Task: estimate the r²SCAN result for the (110) surface of RuB (I41md) (6.0 Å film).
Answer: E_vac − E_F 4.2 eV

Task: estimate the r2SCAN+D4 result for a neutral Hg-on-Ag antisite (site 1 of 2) in Ag2HgI4 (I-4) (35-atom cell, from the pure elements) (remark: doubtful: it includes the strain energy of another functional's geometry).
Answer: formation enthalpy 0.9 eV

Task: estimate the HSE06 result for WMoGe2Si2(1 1 0) (P4/mmm) (d_slab = 6.9 Å).
Answer: E_vac − E_F 4.4 eV

Task: estimate the HSE06 result for the (100) surface of BaCoO3 (Cmcm) (11.4 Å film).
Answer: maximum site-projected spin moment 2.181 μB